Computed values

Within LDA, cubic AgLaMg2 [F-43m] is found to have a bulk modulus of 56 GPa.
Within GGA-PBEsol, hexagonal Au2TiMg [P63/mmc] is found to have a bulk modulus of 125 GPa.
tetragonal ZnAuTi4 [P4/mmm] was studied in PET-OMat-S (machine-learned potential), where its bulk modulus equals 114 GPa.
rhombohedral MnTa3S8 [R-3m] was studied in rVV10, where its bulk modulus equals 41 GPa.
tetragonal AlWTi [I4mm] was studied in GGA-PBEsol, where its bulk modulus equals 169 GPa.
Within GGA-PBEsol, CuNi2Al3 [P4/mmm] is found to have a bulk modulus of 158 GPa.
Within rVV10, trigonal Zr2HfS3Se3 [P3m1] is found to have a bulk modulus of 37 GPa.
Within PET-OMat-S (machine-learned potential), tetragonal Bi2PbZn [I-42d] is found to have a bulk modulus of 32 GPa.
Within GGA-PBEsol, tetragonal RhYPO [P4/nmm] is found to have a bulk modulus of 120 GPa.
NaO2Cl [Cmcm] was studied in GGA-PBEsol, where its bulk modulus equals 20 GPa.
Within GGA-PBEsol, orthorhombic Ag3CuNb6 [Amm2] (remark: doubtful: it relaxed to a cell whose proportions differ from the given one's by over 8%) is found to have a bulk modulus of 167 GPa.
hexagonal InMg7 [P-6m2] was studied in BEEF-vdW, where its bulk modulus equals 37 GPa.